Computed values

compound & space group & system & method & remark & result \\
\hline
InBi (indium bismuthide) & P4/nmm & (100) surface plane, t$_{film}$ = 7.3 Å & SevenNet-l3i5 (machine-learned potential) & - & surface energy 0.34 J m⁻² \\
V9Se8 & P1 & - & HSE06 hybrid DFT & - & electronic DOS in a window of about ±0.4 eV centered on the Fermi energy 0.318 states/eV per atom \\
TeSe$_3$O & P1 & I$_{\mathrm{Se}}$ (site 4 of 6), on 1 of 18 sublattice sites & TM & doubtful & calculated largest spacing between adjacent energy levels near the Fermi level 0.270 eV \\
CaBiO3 & P21/c & (010) surface, 6.0 Å film & HISS & doubtful: it includes the strain energy of another functional's geometry & surface energy 0.81 J m⁻² \\
tetragonal zircon BVO & - & - & AM05 & - & calculated largest spacing between adjacent energy levels near the Fermi level 2.729 eV; calculated energy gap between occupied and unoccupied states 2.729 eV \\
NbMnAs(10$\bar{1}$0) & P$\bar{6}$2m & t$_{film}$ = 5.6 Å & GGA-PBEsol & not the ground state & electron work function 4.06 eV \\
L12 PtNi3 & Pm-3m & (111) surface, 6.2 Å film & HSEsol & - & net magnetic moment μ 0.81 Bohr magnetons per atom \\
kesterite CZTSe & - & Al$_{\mathrm{Cu}}$ (site 1 of 2), on 1 of 8 sublattice sites & HSE06 hybrid DFT & doubtful: it includes the strain energy of another functional's geometry & substitution energy E$_{sub}$ 0.73 eV \\